Computed values

| compound | symmetry | theory | atomic volume [Å^3/atom] |
|---|---|---|---|
| CsCl-type CsBr | Pm-3m | PET-MAD-S 1.6 (machine-learned potential) | 40.4 |